* Zr2PtNiSi2 (R3m): mBEEF atomic volume 17.3 Å³/atom
* ZrTaNb (P3m1), (0001)-plane biaxial strain: -2.4%: WC atomic volume 18.5 Å³/atom
* C8H12S4 (P-1): vdW-DF-cx atomic volume 11.1 Å³/atom
* NaCdI3 (R-3), -1% biaxial strain in the (0001) plane: r²SCAN atomic volume 36.3 Å³/atom